* triclinic Pa2Pd2PbS6 in P-1: r2SCAN meta-GGA nearest neighbours (Pd–S) 2.43 Å, nearest neighbours (Pa–S) 2.67 Å, nearest neighbours (Pb–S) 2.98 Å
* β-Bi2Rh: r2SCAN+rVV10 nearest neighbours (Rh–Bi) 2.71 Å